{"compound": "dimer-reconstructed Si(100)-(2×1) surface with each dimer atom capped by one Cl", "system": "etch step (*Ge)2SiCl2 + Cl2(g) → (*Ge)SiCl3 + *GeCl (Cl2 breaking the Si-Ge back bond; once the site has reacted with 1 Cl2; Ge in place of two of the site's Si neighbours), 1.18 nm² cell", "method": "ωB97M-V//r²SCAN+rVV10 with a CCSD(T) cluster correction", "remark": "not checked against measurements; includes the strain of a crowded layer", "adsorption energy before reaction (negative if bound) [eV]": -0.18, "reaction energy (from the separated reactants to the product) [eV]": -2.50}